Simulation summary

Calculations on Li2SrCa2O4 (space group R-3m) with r2SCAN meta-GGA yield an E_f of -2.71 eV atom⁻¹.
With r2SCAN+D4, we obtain for N2S3O (space group P1, No. 1) an E_f of 0.13 eV atom⁻¹.
Calculations on MgPt(CN)6 (space group Fm-3m, No. 225) with r2SCAN+rVV10 yield an E_f of 0.10 eV atom⁻¹.
Calculations on SrLaTcN4 (space group Pnma, No. 62) with r2SCAN+rVV10 yield an E_f of -1.11 eV atom⁻¹.